First-principles data

the reaction HCHO* → CH2* + O* on Ru(0001)
functional: rev-vdW-DF2
remark: not checked against measurements
reaction energy (each species adsorbed separately): -1.17 eV

W(110) with 0.9 Cl per nm² on its terrace, etch step *WOCl2 + *Cl → WOCl3(g) (the W is an adatom, and takes Cl from the terrace), 1.13 nm² cell
functional: RPBE//r2SCAN+rVV10
remark: not checked against measurements; the open-shell product is less sure
reaction energy (to the separated products): 3.70 eV
desorption energy of the gaseous product: 2.60 eV
desorption energy of the gaseous product (from its lowest adsorbed form found): 2.87 eV

the reaction MoO2Br2* + Si* → MoO2Br* + SiBr* on Si-terminated tetragonal MoSi2(112)
functional: rev-vdW-DF2
remark: this method puts whole depositions too far uphill; the surface itself rearranges
reaction energy (each species adsorbed separately): -0.50 eV

SiClF* → SiCl* + F* on Co/Si-terminated CoSi(100)
functional: r2SCAN+rVV10//rev-vdW-DF2
remark: not checked against measurements; the slab's lower magnetic state isn't used
reaction energy (each species adsorbed separately): 0.34 eV

Mo(110) with 0.9 F per nm² on its terrace, etch step *Mo + *F → MoF(g) (the Mo is an adatom, and takes F from the terrace), 1.12 nm² cell
functional: rev-vdW-DF2//r2SCAN+rVV10
remark: not checked against measurements
reaction energy (to the adsorbed products, before desorption): 0.13 eV
reaction energy (to the adsorbed product in its lowest form found): -0.17 eV

Si(001) 2×1 surface with the first layer replaced by Ge, without co-adsorbates, reaction SiHCl* → SiH* + Cl* (decomposition of an adsorbed fragment; the group's Cl moves to a surface Ge atom that is three or more bonds from its site) bridging neighbouring atoms of two dimers in one row (Ge and Ge), surface supercell of 2.36 nm²
functional: rev-vdW-DF2//r2SCAN+rVV10
remark: not checked against measurements; a state with two lone dangling bonds may have a lower, spin-polarized form; the initial surface has a lower form
reaction energy: -0.07 eV

the reaction N2H4* → NH2NH* + H* on Rh(111) precovered with 2.0 CH2CHCH2 per nm², 1.01 nm² cell
functional: r2SCAN+rVV10//rev-vdW-DF2
remark: not checked against measurements; the slab's lower magnetic state isn't used
reaction energy (each species adsorbed separately): -0.59 eV

methylated amorphous SiO₂ with 2.8 Si-CH₃/nm² and 1.4 OH/nm² (model of SiOCH), reaction O-H* + Hf(NMe2)4 → O-Hf(NMe2)3* + HNMe2 (Hf(NMe2)4 = tetrakis(dimethylamido)hafnium) at a full inhibitor layer of butylphosphonic acid (bound by BuPO3H2 + OH* → PC4H10O3* + H2O; 0.7 per nm²), supercell area of 1.45 nm²
functional: ωB97M-V//r2SCAN+rVV10
remark: not checked against measurements; one patch of a glass that a learned potential made; the slab may have a lower form
reaction energy (from the separated reactants to the adsorbed products): -1.88 eV
reaction energy (from the separated reactants to the separated products): -1.02 eV

SiH* dissociation to H* and Si* on the Ir(111) surface
functional: RPBE//rev-vdW-DF2
remark: not checked against measurements
reaction energy (each species adsorbed separately): 0.11 eV

bare (111) face of copper, reaction Hf(MeCp)2Me(OMe) → Hf(MeCp)2(OMe)* + Me* (Hf(MeCp)2Me(OMe) = methoxo(methyl)bis(methylcyclopentadienyl)hafnium) at a full inhibitor layer of butanethiol (bound by BuSH → C4H9S* + ½ H2; 6.1 per nm²), supercell area of 1.48 nm²
functional: r2SCAN+rVV10
remark: not checked against measurements; a product has no bond to the surface, and might desorb; a surface atom is drawn up, over an unknown barrier
reaction energy (from the separated reactants to the adsorbed products): 2.42 eV

the reaction CHCC* → CH* + C2* on Si-terminated C49-TiSi2(021) (axes a < c < b)
functional: r2SCAN+rVV10//rev-vdW-DF2
remark: not checked against measurements
reaction energy (each species adsorbed separately): 0.05 eV

bare GaP(110) surface, reaction Bi (adatom) + P (top layer) → Bi (top layer) + P (adatom) (an adatom's exchange into the top layer), surface supercell of 1.25 nm²
functional: rev-vdW-DF2//r2SCAN+rVV10
remark: not checked against measurements
reaction energy: 1.07 eV
reaction energy (to the product, at the best site found): 1.02 eV

the reaction SiHI* → SiH* + I* on Ni/Si-terminated NiSi(111)
functional: rev-vdW-DF2
remark: not checked against measurements
reaction energy (each species adsorbed separately): -0.93 eV

TiN (100), bare, reaction Ru(EtCp)2 → C14H17Ru* + H* (by C-H scission, on the surface's metal atoms; Ru(EtCp)2 = bis(ethylcyclopentadienyl)ruthenium) at a full inhibitor layer of 3-hexyne (bound by hexyne → C6H9* + ½ H2; 2.8 per nm²), less one molecule per cell,, supercell area of 1.78 nm²
functional: optB88-vdW//r2SCAN+rVV10
remark: not checked against measurements
reaction energy (from the separated reactants to the adsorbed products): -0.07 eV

SiCl₃OH* → SiCl₃* + OH* on Si-terminated Mo₅Si₃(110)
functional: r2SCAN+rVV10//rev-vdW-DF2
remark: not checked against measurements
reaction energy (each species adsorbed separately): -0.72 eV

β-Si3N4(0001) with 6.0 NH2 and 6.0 NH per nm², reaction N-SiH2(NEt2)* + N → N-SiH2(NEtCHMe)* + NH (hydrogen abstraction by a radical; following N-H* + SiH2(NEt2)2 → N-SiH2(NEt2)* + HNEt2; the grafted Si is bonded to one NH of the surface), 1.50 nm² cell
functional: r2SCAN+rVV10
remark: not checked against measurements
reaction energy (from the separated reactants to the separated products): 0.35 eV
reaction energy (from the separated reactants to the adsorbed products, before desorption): 0.15 eV
desorption energy of the gaseous product: 0.20 eV

elementary step CH₂NH* + * → CH₂N* + H* on RuAl(100) with Al termination
functional: optB88-vdW//rev-vdW-DF2
remark: not checked against measurements
reaction energy (each species adsorbed separately): 0.21 eV

hydroxylated ZrO₂(1̄11) in the monoclinic phase, with 4.5 bridging OH/nm², reaction [C4H10O3P]H* + Hf(NMe2)4 → [C4H10O3P]Hf(NMe2)3* + HNMe2 (Hf(NMe2)4 = tetrakis(dimethylamido)hafnium) at a full inhibitor layer of butylphosphonic acid (bound by BuPO3H2 + OH* → PC4H10O3* + H2O; 4.5 per nm²), supercell area of 1.33 nm²
functional: optB88-vdW//r2SCAN+rVV10
remark: not checked against measurements; a product has no bond to the surface, and might desorb; other bonds change too; the reference layer relaxed to a lower form; the separated products may be too high
reaction energy (from the separated reactants to the separated products): -1.02 eV

clean GaAs(110), reaction Ga(CH3)3(g) → Ga(CH3)2* + CH3* (dissociative adsorption; Ga(CH3)2 goes to the As atom and CH3 to the Ga atom) at two bonded surface atoms (bare Ga and bare As), 1.35 nm² cell
functional: rev-vdW-DF2//r2SCAN+rVV10
remark: not checked against measurements
reaction energy (from the separated reactants to the product): -1.14 eV

MoO(OH)Br₂* → MoOBr₂* + OH* on Si-terminated Mo₃Si(110)
functional: r2SCAN+rVV10//rev-vdW-DF2
remark: this method puts whole depositions too far uphill
reaction energy (each species adsorbed separately): 0.03 eV

reaction Co(tmeda)Cl2* + H* → Co(tmeda)Cl* + HCl* on Al/Co-terminated CoAl(110), tmeda: tetramethylethylenediamine
functional: rev-vdW-DF2
remark: this method puts whole depositions too far uphill
reaction energy (each species adsorbed separately): 1.06 eV

amorphous InGaZnO₄ surface with an OH density of 6.9 nm⁻², etch step HCl(g) → Cl (on 1 Ga) + H (on 1 O) (HCl splitting its H-Cl bond, starting over Zn and O), cell area 1.16 nm²
functional: HSE06-D3(BJ)//r2SCAN+rVV10
remark: not checked against measurements; one patch of a glass that a learned potential made; the surface is metastable, as it has a lower form
reaction energy (from the separated reactants to the product): -1.08 eV

the reaction NbCl5* + SiH3* → NbCl4* + SiH3Cl* on Si-terminated NbSi2(10-12)
functional: optB88-vdW//rev-vdW-DF2
remark: this method puts whole depositions too far uphill
reaction energy (each species adsorbed separately): 0.09 eV

a-HfSiO₄, reaction Hf-O + HCl → Hf-Cl + H-O of one molecule with one Hf-O bond, at one representative 2.16 Å Hf–O bond, attacked Hf coordinated by 7 O, leaving O by 1 Si and 2 Hf at 91° and 137° to that bond
functional: r2SCAN on r2SCAN+rVV10 geometries
remark: the same calculation in r2SCAN+rVV10 missed its lab check on reaction energies; a learned potential made the glass; the search is unsure in glasses with a metal; the attacked bond doesn't fully break
reaction energy (from the free gas and the empty glass, negative if favourable): 0.70 eV